{"formula": "ZrN (zirconium nitride)", "sg": "Fm-3m", "case": "S at a vacancy trap on the Zr sublattice, S next to 1 N", "xc": "r2SCAN", "remark": "not checked against measurements; the lowest interstitial has a host atom off its site, which may take a high barrier to reach; in the undisturbed crystal it would dissolve less, bind to vacancies much more strongly and perhaps move faster; the small cell strains the interstitial, raising its energy", "interstitial S–vacancy binding energy without zero-point correction (positive = attractive) [eV]": 1.75, "ZPE-corrected binding energy of interstitial sulfur to the vacancy (positive for attraction) [eV]": 1.77}
{"formula": "Ni3Al (trinickel aluminide)", "sg": "Pm-3m", "case": "S at a vacancy trap on the Al sublattice, S next to 12 Ni", "xc": "PBEsol on rescaled r2SCAN geometries", "remark": "not checked against measurements; run without spin, though r2SCAN would give the crystal moments", "interstitial S–vacancy binding energy without zero-point correction (positive = attractive) [eV]": 3.05, "trapping energy of interstitial sulfur at the vacancy (positive if trapping is favourable, including r2SCAN zero-point energy) [eV]": 3.10}
{"formula": "MoSi2 (molybdenum disilicide)", "sg": "I4/mmm", "case": "S at a vacancy trap on the Si sublattice, S next to 5 Mo and 9 Si", "xc": "r2SCAN", "remark": "not checked against measurements", "interstitial S–vacancy binding energy without zero-point correction (positive = attractive) [eV]": 7.25, "ZPE-corrected binding energy of interstitial sulfur to the vacancy (positive for attraction) [eV]": 7.27}